Cd8Se3STe4 (space group Pm)
functional: MS1
remark: doubtful: it includes the strain energy of another functional's geometry
formation energy referenced to the R3m phases of Cd2SeTe and Cd2STe: 0.675 meV atom⁻¹